Task: estimate the r2SCAN+D3(BJ) result for LuAuSi in P63/mmc, No. 194 (at the lattice parameters of LaAuSi).
Answer: density of states within about 0.2 eV of the Fermi energy 0.414 states/eV per atom

Q: What does WC give for ZrVNb2N4 in Pmm2, No. 25?
A: The density of states within about 0.2 eV of the Fermi energy is 0.459 states/eV per atom.

Q: What does AM05 give for HfTi2Mo in Immm?
A: The density of states within about 0.2 eV of the Fermi energy is 1.161 states/eV per atom and the mean Fermi velocity ⟨v_F⟩ is 2.900 10⁵ m/s.

Q: What does r2SCAN give for Pd2Cl5F3 in Cm (-1.2% biaxial strain in the (001) plane)?
A: The E(ε) − E(0) is 1.313 meV/atom and the mean in-plane stress (negative in compression) is -0.909 GPa.